With HSE06//r²SCAN+rVV10, we obtain for the reaction H2O(g) → O(surface) + H2(g) on H-terminated Ge(110) (one H per top Ge) with 0.7 O per nm² adsorbed (1.36 nm^2 surface supercell) (remark: r2SCAN+rVV10 missed its lab check on metals) a mean reaction energy (from zero up to this coverage) of 0.16 eV.